* non-crystalline InGaZnO4, Zn atom (bonded to 5 O; 3.07 Å from the defect) at interstitial H (charge +1; as a hydroxyl; nearest metals Zn at 2.3 Å, In at 2.5 Å, Zn at 2.6 Å, Ga at 2.6 Å and Zn at 2.8 Å): DFT (r2SCAN) (remark: not checked against measurements; a learned potential made the glass; without the cell's charged background, about 0.2 eV higher per unit of positive charge; with the core hole its sign may differ) Zn 1s binding energy shift in the initial-state approximation, relative to the Zn mean in the pristine film -0.15 eV, ΔE_B(Zn 1s, initial state) with respect to the same site in the defect-free cell 0.00 eV